First-principles data

With r²SCAN on HSE06 geometries, we obtain for a N vacancy defect paired with C at the N position in c-BN (charge +1, spin 1/2, about Cs symmetry, nucleus: B with 4 N at 1.55 to 1.60 Å, 2.41 Å from the atom with the most spin, mean of 2 alike) (remark: in a test radical the isotropic part was over 25% off the all-electron value) an isotropic ¹¹B hyperfine coupling a of 6.11 MHz and an axial ¹¹B hyperfine coupling b (A∥ = a + 2b) of 0.87 MHz.
Calculations on S on N's site in wurtzite GaN in P63mc (charge +1, C3v symmetry, local vibrational mode: the highest of 2, in a phonon gap) with DFT-r2SCAN (remark: its lab check passed, but had no case like this) yield an isotope shift of the harmonic wavenumber (³⁴S in place of ³²S at the defect's S) of -9.3 cm-1.